Within PBEsol on HSE06 geometries, a calcium-for-tin substitution in tetragonal rutile tin dioxide (charge -1, spin 1/2, about Cs symmetry, nucleus: Sn with 6 O at 1.99 to 2.12 Å, 2.12 Å from the atom with the most spin) (remark: the isotropic part lacks core polarization) is found to have an isotropic component of the tin-119 hyperfine tensor of 153 MHz and an anisotropic part (A∥ − a)/2 of the ¹¹⁹Sn hyperfine interaction of 3.07 MHz.